First-principles data

Within PET-MAD-S 1.6 (machine-learned potential), MoC [P4/nmm] (at 10 GPa) is found to have an enthalpy difference with respect to the NiAs-type structure of 42.73 meV atom⁻¹.